r2SCAN+D3(BJ) gives a neutral interstitial copper atom in Ag2AuGaF6 (C2/m) (30-atom cell) a net spin moment of the cell of 1 μB and a largest spin moment on one atom of 0.437 μB.
r2SCAN gives RbKTlFeO4 (I-4) (remark: not the ground state) a hole mass (harmonic mean over directions) of 0.728 m_e, an elastic constant C11 of 103.5 GPa, an elastic constant C12 of 35.81 GPa, an elastic constant C13 of 42.51 GPa, an elastic constant C33 of 41.79 GPa and an elastic constant C44 of 21.58 GPa.
PBEsol gives Bi substituting for S (site 2 of 6) in Hg2Zn5S6Te (R3m) (1 in 18) a substitution energy of 1.9 eV.
SCAN+rVV10 predicts that the (001) ZrCrB surface (P4/nmm) (13.4 Å film) has a surface energy of 2.0 J/m2.
r2SCAN+rVV10 gives a two-dimensional (2D) nanosheet of TaNi2Te2 (Pnma) (2 layers) a cleavage energy of 0.4 J/m2.
r2SCAN predicts that the (010) surface of NiCu5 (Amm2) (3.8 Å film) has a density of states within about 0.2 eV of the Fermi level of 0.414 states/eV per atom, a spin polarisation near the Fermi level of -13.74 % and a largest spin moment on one atom of 0.648 μB.
PBEsol predicts that a neutral Al vacancy (8-fold site) in Y3Ru2Al9 (Immm) (28-atom cell) (remark: doubtful: the average over energy may be far from the value at the Fermi level itself, and can even change the other way) has a density of states within about 0.4 eV of the Fermi level of 0.529 states/eV per atom.
PBEsol predicts that Fr2NbSeBr5 (I4mm) has a computed widest gap near the Fermi level of 1.221 eV and a computed gap between filled and empty levels of 1.221 eV.
HISS predicts that the (001) YGaF6 surface (Fm-3m) (12.2 Å film) (remark: doubtful: it includes the strain energy of another functional's geometry) has a surface energy of 0.7 J/m2.
In experiments on bulk Ga (Cmce), the band gap is 0 eV (a metal, no gap). r2SCAN predicts that the (010) gallium surface (Cmcm) (16.0 Å film) has a computed band gap of 0.0 eV.
BEEF-vdW predicts that a neutral bismuth antisite on the arsenic site (5-fold site) in Ba2Ag4BiAs3 (P-4m2) (30-atom cell, from the pure elements) (remark: doubtful: it includes the strain energy of another functional's geometry) has a defect formation energy of 0.8 eV.
BEEF-vdW gives a neutral vacant oxygen site (site 1 of 2) in Zr2O (P-31m) (27-atom cell) (remark: doubtful: the average over energy may be far from the value at the Fermi level itself, and can even change the other way) a density of states within about 0.4 eV of the Fermi level of 0.552 states/eV per atom.
r2SCAN+SOC predicts that a neutral native indium interstitial in ordered In0.5Ga0.5P0.25Sb0.75 (R-3m) (32-atom cell) has a density of states within about 0.4 eV of the Fermi level of 0.390 states/eV per atom.
PBEsol predicts that a silver-for-calcium substitution in CaScAuSe3 (P2_1/m) (1 in 4) has a substitution energy of 4.3 eV.
r2SCAN predicts that the (100) surface of SrPtAuAl5 (Imm2) (4.1 Å film) has a surface energy of 1.2 J/m2.
HSE06 predicts that a neutral native phosphorus interstitial in Y2Pd6P3 (P31m) (33-atom cell) has a density of states within about 0.4 eV of the Fermi level of 0.323 states/eV per atom.